DFT results

Task: estimate the PET-OMat-S (machine-learned potential) result for Si5C3Ge2 (space group Imm2).
Answer: Voigt–Reuss–Hill shear modulus 82.32 GPa, Young's modulus E in the Hill approximation 204.0 GPa, Poisson's ratio (Hill) 0.239 and HV (empirical estimate) 12.43 GPa

Q: What does DFT (PBE) give for the (001) facet of MnNi2Ge2 (space group Cmcm) (4.8 Å film) (remark: doubtful)?
A: The computed E_gap is 0.0 eV.

Q: What does HSE06@PBE give for Rb4IrAuC4 (space group P-3m1) (remark: doubtful: the k-mesh, or the interpolation on it, may be too coarse)?
A: The computed direct band gap is 1.150 eV.

Q: What does HSE06@PBE give for the (11-20) facet of Sn2GeSeTe2 (space group P3m1) (8.5 Å film)?
A: The computed E_gap is 1.1 eV.